According to r2SCAN molecular dynamics, one impact of a neutral 15 eV Ar atom on clean Si(100)-p(2×2) with buckled dimers (incident along the normal, aimed at a point 0.1 Å from the middle of the widest gap between the top atoms, on a line that passes 2.00 Å from Si 1.4 Å below the top and 0.10 Å from Si 2.7 Å below the top, slab at 0 K, at the moment of the greatest force on the projectile) (remark: one trajectory, not a mean) has a force on the projectile of 11.9 eV/Å, a distance from the projectile to the nearest Si atom of 1.82 Å, a depth of the projectile (below the host's highest atom, negative above it) of 1.14 Å and a kinetic energy of the projectile of 2.66 eV.
At the r2SCAN ΔSCF on r2SCAN+rVV10 geometries level, an O atom (in C5O5W; bonded to C, and to Mo of the surface) of the adsorbed product of the step W(CO)6 → W(CO)5* + CO* on bare Mo(110) (coverage 0.89 per nm²) (remark: its lab check passed, but had no case like this; the product may have lower forms) shows a core-level O 1s binding energy (from the Fermi level, calibrated to one measured line) of 530.74 eV.
According to rev-vdW-DF2 on r2SCAN+rVV10 geometries, single Sr atom on freestanding pristine monolayer InSe (remark: the same calculation in r2SCAN+rVV10 missed its lab check; may not be converged) has an energy relative to the free atom (at the transition state for passing through) of -0.59 eV.
According to r2SCAN ΔSCF on r2SCAN+rVV10 geometries, a surface O atom (bonded to H and 2 Zn; accepting an H bond from O, donating an H bond to S; 0.7 Å below the adsorbate-free surface's top heavy atom) beside reacted H2S (split into SH (on Zn) and H (on O)) on InGaZnO4 (amorphous, 6.9 surface OH per nm²) (adsorbed at an areal density of 0.86/nm²) (remark: its lab check passed, but had no case like this; one small patch, and a learned potential made the glass; the surface is metastable, as it has a lower form; other products may be lower) has a core-level O 1s binding energy (from the vacuum level of the adsorbate-free surface, calibrated to one measured line) of 536.26 eV, a core-level O 1s binding-energy shift (relative to the substrate's own line) of 1.71 eV, an initial-state part of the O 1s shift (relative to the substrate's own line) of 0.74 eV and a final-state (screening) part of the O 1s shift (relative to the substrate's own line) of 0.97 eV.
According to r2SCAN meta-GGA, an O atom (bonded to 4 In; 2.69 Å from the defect) at interstitial H (charge -1; as a hydroxyl; nearest metals Zn at 2.4 Å, Zn at 2.4 Å, In at 2.6 Å, In at 2.7 Å and In at 2.9 Å) in amorphous In-Ga-Zn oxide (In:Ga:Zn = 3:1:2) (remark: not checked against measurements; a learned potential made the glass; the structure isn't a minimum in HSE06; it may ionize in a larger cell; metals trap two of the electrons, and in HSE06 such forms are almost never as stable as charge +1; includes a lasting rearrangement of the glass; without the cell's charged background, about 0.2 eV higher per unit of positive charge; with the core hole its sign may differ) has an initial-state O 1s binding-energy shift (relative to its element's mean in the defect-free film) of 0.23 eV and an initial-state O 1s binding-energy shift (relative to the same atom without the defect) of -0.18 eV.
At the DFT (PBEsol) level, a 2-atom rhodium nucleus on the clean RuO2(110) surface (lowest in energy among the heaped or upright isomers) (remark: the slab's magnetism may be an artefact) shows a shortest Rh-Rh distance within the cluster of 2.19 Å, a shortest distance to a surface O atom of 1.95 Å, a net Bader charge on the cluster of 0.60 e, a net Hirshfeld spin moment on the cluster of 2.1 μB and an adhesion energy against the free cluster frozen in this shape (positive if bound) of 2.83 eV.
At the DD-PBE0 on HSE06 geometries level, the (Al_Si–V_N) defect complex in β-silicon nitride (charge +1, spin 1/2, on the N site with 3 Si at a mean 1.73 Å, about Cs symmetry, nucleus: Si with 4 N at 1.72 to 1.76 Å, 2.97 Å from the atom with the most spin, mean of 2 alike) (remark: this charge is never the stable one) shows a net spin on the atom (in its Voronoi cell) of 0.003 electrons.
At the HSE06 on r2SCAN geometries level, a Zn atom (bonded to 4 O; 2.23 Å from the defect) at an O vacancy (charge +2; the missing O was bonded to 2 In and 2 Zn; nearest metals In at 2.2 Å, Zn at 2.2 Å, Zn at 2.2 Å, In at 2.3 Å and Zn at 3.6 Å) in a-InGaZnO (In:Ga:Zn = 5:1:6) (remark: such values missed their lab check; a learned potential made the glass; includes a lasting rearrangement of the glass; the sign means little, as η is near 1) shows a quadrupole coupling C_Q of ⁶⁷Zn of 17.7 MHz.
At the HSE06 hybrid DFT level, an interstitial O2 molecule in amorphous In-Ga-Zn oxide (In:Ga:Zn = 3:1:1) (at a site beside a void where it rests at charge 0 as a triplet O2 molecule, with O bonded to no metal, and O bonded to no metal) (remark: a learned potential made the glass; not checked against measurements, and a related check on crystals missed; one site in one model; includes a lasting rearrangement of the glass) shows a transition level below conduction band (0/-2) of 0.11 eV, a transition level below conduction band (0/-1) of 0.28 eV and a transition level below conduction band (-1/-2) of -0.06 eV.
At the rev-vdW-DF2 level, the ALD surface step HI* + Cl* → HCl* + I* on Ru(0001) with 7.9 nm⁻² of preadsorbed Cl (slab cell with a surface area of 1.02 nm²) (remark: the barrier may be too high, as the path starts above the reactants' lowest state) shows a I-H distance in the transition state (breaking bond) of 1.81 Å, a H-Cl distance in the transition state (forming bond) of 1.68 Å, a magnitude of the transition state's imaginary frequency (rigid slab) of 136 cm-1, a net Bader charge on the adsorbate in the transition state of -0.23 e and a zero-point correction to the forward barrier of -0.03 eV.
According to r2SCAN+rVV10, the reaction CH3* + H* → CH4(g) (recombinative desorption) at the two atoms of one dimer (Si-CH3 and Ge-H) on otherwise H-covered Si(001)-2×1 (2.36 nm² cell) (remark: this method missed its lab check on barriers; a higher saddle may lie on the way; other bonds change too; the surface rearranged as it relaxed) has an activation barrier of 2.56 eV and a reverse barrier (from the adsorbed products) of 1.10 eV.
According to r2SCAN meta-GGA, one Cl atom replacing one O atom in a-Ga2O3 (at the oxygen site whose three bonds to gallium measured 1.81, 1.89 and 1.90 Å before defect formation) (remark: a learned potential made the glass; not checked against measurements; one site in one model; the ion has left its site, so it's more like an interstitial near a neutral vacancy) has a transition level below conduction band (+1/-1) of 0.09 eV.
According to rev-vdW-DF2, the surface reaction CH3CH2OH_ads → CH3CH2O_ads + H_ads on single-crystal W(110) has a O-H distance in the transition state (breaking bond) of 1.20 Å, a magnitude of the transition state's imaginary frequency (rigid slab) of 1220 cm-1, a net Bader charge on the adsorbate in the transition state of -0.33 e and a zero-point correction to the forward barrier of -0.18 eV.
At the r2SCAN+rVV10 level, a Si atom (bonded to 2 H and 2 Cl, and to O of the surface) of intact adsorbed SiH2Cl2 on hydroxylated α-Al2O3(0001) surface with 15.3 bridging OH groups per nm² (adsorbed at an areal density of 0.73/nm²) (remark: a bond of the surface opens) shows a bond length Si-H of 1.47 Å, a shortest bond length Si-Cl of 2.25 Å, a longest bond length Si-Cl of 2.30 Å, a bond length Si-O (to the surface) of 1.74 Å and a height above the adsorbate-free surface's top heavy atom of 2.1 Å.
At the rev-vdW-DF2 level, the dissociation of adsorbed Rh(CH3C(O)CHC(CH2)O)(acac) into Rh(acac)* and CH3C(O)CHC(CH2)O* on Rh(111) (acac: acetylacetonate) (remark: this method missed its lab check; DFT didn't follow the whole path) shows an activation barrier from the adsorbed reactant of 1.29 eV.
According to RPBE at r2SCAN's lattice, a B_i center in α-quartz silicon dioxide (P3221, #154) (charge +3, C2 symmetry, local vibrational mode: the 3rd highest of 4, in a phonon gap) (remark: its lab check passed, but had no case like this) has a harmonic wavenumber of 888 cm-1.
According to r2SCAN+rVV10//rev-vdW-DF2, the reaction Ti(Cp)* → Ti* + (Cp)* on Al-terminated γ-TiAl(110) (remark: this method puts whole depositions too far uphill; the energy of spin polarization is rev-vdW-DF2's; the slab's lower magnetic state isn't used) has a reaction energy (each species adsorbed separately) of 2.33 eV.
According to PBE0-D3(BJ)/SMD//B3LYP-D4, aqueous Ge-Si scission with HF as the etching species (GeH(GeH3)(SiH3)-SiH3 cluster for SiGe) (3 more waters included explicitly, 1 mol dm⁻³ etchant, proceeds directly with no adduct) (remark: this method missed its lab check; ωB97M-V's barriers for Ge and SiGe are far above those from measured etch rates) has a Gibbs energy barrier at 25 °C (largest rise from the reactants or any minimum reached first) of 179.6 kJ/mol and a log10 of the Eyring rate per bond in s⁻¹ (25 °C, 1 mol/L of etchant) of -18.7.
At the r2SCAN meta-GGA level, Al,Sc-codoped polar orthorhombic (Pca2_1) HfO2 with Al on 3.12% and Sc on 3.12% of the cation sites and compensating vacancies on 1.56% of the O sites (cell relaxed to zero stress, single Hf30AlScO63 SQS, all units switched together via the tetragonal structure) (remark: the same calculation in r2SCAN+rVV10 missed its lab check; real films switch at far lower fields) shows an intrinsic coercive field from the path's steepest slope (forward) of 21.4 MV/cm and an intrinsic coercive field from the path's steepest slope (backward) of 12.0 MV/cm.
According to HSE06 on r2SCAN geometries, an O atom (of a hydroxyl; neighbours Zn at 2.03 Å (which has 4 O), Zn at 2.04 Å (4 O), Zn at 2.09 Å (4 O); H at 1.003 Å; 1.0 Å from the defect) at interstitial H (charge +1; as a hydroxyl; nearest metals Zn at 2.3 Å, Zn at 2.4 Å, Zn at 2.4 Å, Zn at 2.6 Å and Zn at 2.6 Å) in a-In-Zn-O (cation ratio In:Zn = 1:3) (remark: such values missed their lab check; a learned potential made the glass) has a quadrupole coupling C_Q of ¹⁷O of -3.81 MHz and a field-gradient asymmetry η of 0.41.
At the r2SCAN+rVV10 level, the reaction Si-CH3 + NH3 → Si-NH2 + CH4 of one molecule with one Si-CH3 bond in a-SiC:H (42 at.% H, Si40C44H60) (for cleavage of one typical Si–C bond of length 1.89 Å, Si center bound to 4 C, departing C bound to 3 H and 1 Si, angles at C of 111°, 111° and 112° to the bond) (remark: this method missed its lab check on reaction energies; the glass is a bond-switching model) shows a free energy of reaction (each gas at 1 bar, with the by-product removed to the gas, 25 °C) of -0.70 eV, a free energy of reaction (each gas at 1 bar, with the by-product removed to the gas, 400 °C) of -0.64 eV and a free energy of reaction (each gas at 1 bar, with the by-product removed to the gas, 900 °C) of -0.57 eV.
According to r2SCAN on r2SCAN+rVV10 geometries, one He atom in porous carbon-doped oxide (SiCOH) with a methyl-to-silicon ratio of 2:3 (Si27C18O45H54 supercell) (most stable location in one simulation box, center-to-nearest-atom distance in undisturbed glass: 2.72 Å, shortest contact: He···H 2.75 Å) (remark: not checked against measurements; the glass is a bond-switching model) has a solution energy (from the free gas, negative if bound) of 0.00 eV.
According to ωB97M-V//ωB97X-D3(BJ), the gas-phase dissociation BCl(AsH3)⁻ (rearranged) → BCl⁻ + AsH3 (remark: not checked against measurements) has a dissociation energy at 0 K of 3.18 eV.
At the r2SCAN ΔSCF on r2SCAN+rVV10 geometries level, a surface Ru atom (bonded to 6 Al and 4 Ru, and to N of the adsorbate; level with the adsorbate-free surface's top heavy atom; one of 2 alike) beside reacted NF3 (split into N (on Al and Ru) and 3 × F (on Al and Ru)) on bare RuAl(110) (coverage 1.00 per nm²) (remark: its lab check passed, but had no case like this; its calibration, in a metal, may not carry over; other products may be lower) shows a core-level Ru 3d5/2 binding energy (from the Fermi level, calibrated to one measured line) of 279.33 eV.